DFT results

tetragonal CuAuZnGeS4 (space group I-4, No. 82) | DFT (LDA) | reciprocal of the direction-averaged inverse hole effective mass 0.173 mₑ | highest Γ-point phonon frequency of the simulation cell 365.5 cm^-1
orthorhombic Sc2GaN3 (space group Pmmm, No. 47) | DFT-PBEsol | lowest zone-centre optic mode frequency (negative when imaginary) -81.16 cm^-1
monoclinic AlIn3NP2As (space group Pm, No. 6) | DFT-PBEsol | N(E) within ~0.4 eV of E_F 0.091 states/eV per atom | highest Γ-point phonon frequency of the simulation cell 462.4 cm^-1 | mixing enthalpy with respect to Pm Al4NP2As and Pm In4NP2As 51.31 meV atom⁻¹
monoclinic Li3Au3H4F2 (space group Cm, No. 8) | DFT-PBEsol | CBM effective mass 0.16 mₑ
orthorhombic NiIr3Co4 (space group C222, No. 21) | r2SCAN+rVV10 | volume per atom 12.2 Å^3/atom
trigonal Ga2AlN2P (space group P3m1, No. 156) | hybrid DFT (HSE06) | θ_D from elastic constants 567.1 K
cubic AgSn2 (space group Fm-3m, No. 225) | PBEsol+D3(BJ) | lowest zone-centre optic mode frequency (negative when imaginary) 108.7 cm^-1
monoclinic MoNi2 (space group C2/c, No. 15) | SOGGA | N(E) within ~0.2 eV of E_F 0.806 states/eV per atom
monoclinic ordered Zn1.5Cd0.5OS (space group C2, No. 5) | r2SCAN+D3(BJ) | volume per atom 16.1 Å^3/atom
rhombohedral ordered BeS0.2Te0.8 (space group R3m, No. 160), +2% biaxial strain parallel to (10-10), zero out-of-plane strain | DFT-PBEsol | energy difference ΔE with respect to the unstrained lattice 7.854 meV atom⁻¹ | mean in-plane normal stress in the tension-positive convention 2.949 GPa
orthorhombic Ca2Au2CoNiP4 (space group C222, No. 21) | hybrid DFT (HSE06) | formation energy from the elements -0.58 eV/atom
AgAuPbO2 (space group C2/c) | DFT (r2SCAN) | volume per atom 17.9 Å^3/atom